Calculated properties

| Compound | Space group | Method | Result |
|---|---|---|---|
| Al4FeCa | Pmma, orthorhombic | r2SCAN meta-GGA | mean Bader basin volume (Ca) 14.0 Å³; mean Bader basin volume (Fe) 31.4 Å³; mean Bader basin volume (Al) 15.3 Å³ |
| Pd3TiLa2Ge4 | P-4m2, tetragonal | r2SCAN meta-GGA | quadrupole coupling size (Ti) 1.28 MHz; highest NQR line (Ti) 0.275 MHz |
| GaLaSr | Pnma, orthorhombic | r2SCAN meta-GGA | absorption of a small sphere in water (400 to 700 nm) 17 μm²/μm³; absorption of a small sphere in water (700 to 1350 nm) 3.9 μm²/μm³ |
| Pd2SrBaAs4 | Amm2, orthorhombic | r2SCAN meta-GGA | permittivity at 633 nm (ε1) -3.0; permittivity at 633 nm (ε2) 9.4 |
| AlBaSi | P63/mmc, hexagonal | r2SCAN meta-GGA | plasma frequency 3.33 eV; rms Fermi velocity 5.08 ×10⁵ m/s; resistivity times mean free path 22.8 ×10⁻¹⁶ Ω m²; lowest plasma frequency 2.19 eV; highest plasma frequency 3.77 eV; resistivity times mean free path along best axis 18.0 ×10⁻¹⁶ Ω m² |
| Ga4AuPd3Y2 | P-4m2, tetragonal | r2SCAN meta-GGA | reflectance (450 nm) 45 %; reflectance (550 nm) 57 %; reflectance (633 nm) 70 %; reflectance (650 nm) 71 % |
| Mg2HfZrRh4 | P4/mmm | r2SCAN meta-GGA | absorption of a small sphere in water (400 to 700 nm) 19 μm²/μm³; absorption of a small sphere in water (700 to 1350 nm) 4.7 μm²/μm³ |
| La2Au4SnSb | P-3m1 | r2SCAN meta-GGA | shear modulus 22.8 GPa; Young's modulus 62.7 GPa; Poisson ratio 0.38; density 11.2 g/cm³; hydrostatic bulk modulus 84.3 GPa; universal anisotropy index 0.77 |